HSE06 on r2SCAN geometries gives an O atom (bonded to 2 Ga and 1 Zn; 2.83 Å from the defect) at an O vacancy holding one H (charge -1; as H on metal; the missing O was bonded to 1 Ga and 3 Zn; nearest metals Zn at 2.0 Å, Ga at 2.0 Å, In at 2.1 Å, Zn at 2.8 Å and Ga at 2.9 Å) in amorphous InGaZnO<sub>4</sub> cooled from the melt at 3 K/ps (remark: such values missed their lab check; a learned potential made the glass; metals trap two of the electrons, and in HSE06 such forms are almost never as stable as charge +1) a quadrupole coupling C_Q of ¹⁷O of 5.01 MHz.